Simulation summary

1. a-SiO₂ with an areal Si-CH₃ density of 4.1 per nm², one impact of a neutral 35 eV Ar atom, incident along the normal, aimed at a point 0.1 Å from the middle of the widest gap between the top atoms, on a line that passes 1.83 Å from O 1.7 Å below the top and 1.53 Å from O 2.5 Å below the top, slab at 0 K, depths below the host's highest atom, negative above it: r2SCAN molecular dynamics (remark: one trajectory, not a mean; a learned potential made the glass) depth of the projectile at t = 31.8 fs 2.01 Å, depth of the projectile at t = 37.8 fs 2.53 Å, depth of the projectile at t = 135.5 fs 3.19 Å, depth of the projectile at t = 299 fs 2.37 Å, depth of the projectile at t = 456.5 fs 1.66 Å, depth of the projectile at t = 665 fs -2.96 Å
2. fluorine-terminated silicon (100) in the 2×1 reconstruction (one F at each end of every dimer), one impact of a neutral 25 eV Kr atom, incident along the normal, on a line that passes 1.31 Å from Si 2.5 Å below the top and 0.63 Å from Si 3.9 Å below the top, slab at 0 K, depths below the host's highest atom, negative above it: r2SCAN molecular dynamics (remark: one trajectory, not a mean) depth of the projectile at t = 1.3 fs -4.17 Å, depth of the projectile at t = 9.8 fs -3.52 Å, depth of the projectile at t = 18.4 fs -2.87 Å, depth of the projectile at t = 27.2 fs -2.22 Å, depth of the projectile at t = 36.1 fs -1.57 Å, depth of the projectile at t = 45.1 fs -0.93 Å